With r2SCAN, we obtain for V_O–2H complex near the interface of a-HfO₂ on a-InGaZnO₄ (5.7 Å into the amorphous HfO2 from interface 1) (remark: one site in one model; shallow levels aren't counted; the passivant doesn't stay bonded at the defect; includes a wider rearrangement of the stack) a charge state stable throughout the band gap of amorphous InGaZnO₄ of 4 e.

With HSE06, we obtain for interstitial H near the interface of amorphous SiO2 on amorphous InGaZnO4 (0.6 Å into the amorphous SiO2 from interface 2, bonded to 1 O at charge +1, bonded to 1 In + 1 Zn at charge -1) (remark: one site in one model; shallow levels aren't counted) a charge state stable throughout the band gap of amorphous InGaZnO₄ of 1 e.

With HSE06, we obtain for an O vacancy with added H and F near the interface of amorphous Al₂O₃ on amorphous InGaZnO₄ (0.4 Å into the amorphous Al2O3 from interface 2) (remark: one site in one model; shallow levels aren't counted) a charge state stable throughout the band gap of amorphous InGaZnO₄ of 2 e.